Computed values

β-Ga2Se3, P substitutional on Ga (P_Ga) (site 2 of 2), substitution level 1/12 by DFT-HSE06 → substitution energy 2.62 eV
Pt2Ga2Al [P-3m1, trigonal], (11-20) face, 12.7 Å thick by r2SCAN+SOC → density of states within about 0.2 eV of the Fermi level 0.282 states/eV per atom
MnAu3 [I4/mmm, tetragonal], (100) face, 6.0 Å thick by DFT-PBEsol → net moment 1.08 μB/atom
Rh4LiSn7 [P1, triclinic], intermediate defect pair by DFT (LDA) (remark: doubtful: it includes the strain energy of another functional's geometry) → interaction energy of the pair (negative for attraction) 0.077 eV
TiW2 [I4/mmm, tetragonal], (100) face, 11.0 Å thick by DFT-PBEsol → density of states within about 0.2 eV of the Fermi level 1.021 states/eV per atom
Mg6NiO8 [Fm-3m, cubic] by DFT-r2SCAN (remark: doubtful) → hole mass (harmonic mean over directions) 3.966 m_e
Au2Cu2Sn [P4/mbm, tetragonal] by PET-OMat-S (machine-learned potential) → lowest optical phonon at the zone centre (negative if imaginary) 15.75 cm⁻¹
ordered Mg0.75Hg0.25Se [Pmn21, orthorhombic], Bi substitutional on Hg (Bi_Hg), substitution level 1/4 by DFT-HSE06 → calculated widest gap near the Fermi level 1.457 eV, calculated gap between filled and empty levels 0.706 eV, net spin moment of the cell 1 μB, largest spin moment on one atom 0.353 μB